Q: What does r2SCAN meta-GGA give for In2Ga5N7 in R3m?
A: The formation energy per atom is -0.4 eV per atom.

Task: estimate the PBEsol+SOC result for Fe5CoTe6 in R-3.
Answer: DOS near E_F (about ±0.4 eV) 1.131 states/eV per atom, maximum site-projected spin moment 2.391 Bohr magnetons and maximum on-site orbital magnetic moment (absolute value) 0.106 Bohr magnetons

Task: estimate the r2SCAN meta-GGA result for Ag2CoAl3 in P4/mmm (lattice fixed to that of Ir2CoAl3) (remark: without LO-TO splitting).
Answer: highest Γ-point phonon frequency 469 cm⁻¹

As measured, AgGaS2 (I-42d) has a formation enthalpy of -302.8 kJ/mol (298 K, EMF).
Q: What does r2SCAN meta-GGA give for chalcopyrite AgGaS2 in I-42d?
A: The formation energy per atom is -0.6 eV per atom.

Task: estimate the DFT-LDA result for Al5Sb3Se3 in Pmm2.
Answer: computed min. direct gap 0.555 eV

Task: estimate the r2SCAN meta-GGA result for ordered Mg0.75Hg0.25Se in P-43m (+1.6% (111) biaxial strain).
Answer: lattice parameter a 6.037 angstrom, ρ 4.450 g/cm3, average nearest-neighbour interatomic distance 2.591 angstrom, minimum first-shell coordination distance d_min of Se 2.574 angstrom, distance from Se to its farthest first-shell neighbor 2.700 angstrom and strain perpendicular to the (111) plane -1.293 %

Q: What does r2SCAN meta-GGA give for KGaSe2 in I-42d?
A: The computed min. direct gap is 2.313 eV.

Task: estimate the HSE06 hybrid DFT result for Nb3Mo2Pd in P4/mmm.
Answer: DOS near E_F (about ±0.2 eV) 0.679 states/eV per atom

Q: What does DFT (PBEsol) give for K2BiIO6 in Fm-3m?
A: The static relative permittivity is 29.

Q: What does PET-MAD-S 1.6 (machine-learned potential) give for Al3Ni2 in Immm (+2% (100) biaxial strain) (remark: without LO-TO splitting)?
A: The highest Γ-point phonon frequency is 344 cm⁻¹.

Task: estimate the DFT (PBEsol) result for Pt2CdCu in P4/mmm (remark: without LO-TO splitting).
Answer: highest Γ-point phonon frequency 226 cm⁻¹

Q: What does DFT-LDA give for NbRuIr2 in P4/mmm?
A: The DOS near E_F (about ±0.2 eV) is 0.648 states/eV per atom and the mean Fermi speed is 5.441 10⁵ m/s.

Task: estimate the r2SCAN meta-GGA result for 15R-ZnS (-1.5% strain applied along the [1-100] axis).
Answer: average lateral strain 0.438 %

Q: What does DFT (PBEsol) give for BaSb2Al2O7 in R32 (+2.4% strain applied along the [11-20] axis)?
A: The computed min. direct gap is 3.445 eV.

Q: What does PET-MAD-S 1.6+D3(BJ) (machine-learned potential) give for Ra3BaO4 in Cmmm?
A: The volume is 23 Å³ per atom.

Q: What does RS-DDH give for half-Heusler ZrCoBi?
A: The computed bandgap is 1.2 eV.